First-principles data

W6TeS3 (Amm2) | r²SCAN+rVV10 | calculated density: 12.47 g cm⁻³ | mean distance to the closest neighbouring atom: 2.540 Å | cell parameter a: 4.227 Å | cell parameter along the b axis: 4.216 Å | unit cell dimension c: 19.82 Å | mean Te-site bond distance (CN = 8): 2.979 Å
Po1 Se2 (R-3m, rhombohedral) | revM06 | computed band-gap energy: 2.0 eV
intermetallic VMnIrRh (Pmmm, orthorhombic) | PBEsol (remark: doubtful) | longest Mn–neighbour distance in the first coordination sphere: 2.671 Å
Cd2 Mg3 S3 Se2 (Imm2, orthorhombic), biaxial ε_∥ = +1.6%, (010) plane | optB88-vdW | electron effective mass: 0.19 m0
intermetallic TiCoPtAl (Pmma, orthorhombic), under uniaxial strain of -0.75% in the [010] direction | EAM (force field) | energy relative to the unstrained structure: 0.201 meV/atom | σ_uniaxial (tensile > 0): -0.575 GPa
SnBr2I2 (C2/c), at 1 GPa | r²SCAN+D3(BJ) | volume: 37 Å3/atom
chromium aluminum fluoride CrAlF6 (R-3, rhombohedral) | WC (remark: without LO-TO splitting) | highest-frequency Γ mode without LO–TO splitting: 667 cm^-1
strontium telluride Sr4Te3 (R-3m, rhombohedral) | MACE-MPA-0+D3(BJ) (machine-learned potential) | frequency of the lowest Γ-point optical mode (negative values denote imaginary frequencies): 38.40 cm^-1
Ga2 N1 Sb1 (P3m1, trigonal), at 15 gigapascals | PBEsol | frequency of the lowest Γ-point optical mode (negative values denote imaginary frequencies): 31.70 cm^-1
niobium vanadium sulfide Nb3VS10 (Pm, monoclinic) | HSE06+D3(BJ) | computed band-gap energy: 0.9 eV
Cu2ZnGeS4 (P1) | HSE06 | relative energy vs. I-42m ordering: 5.907 meV/atom
Nb1 Pt2 S1 Se5 (P3m1, trigonal), at 3 gigapascals | r²SCAN+D3(BJ) | ΔV/V_0: -6.913 %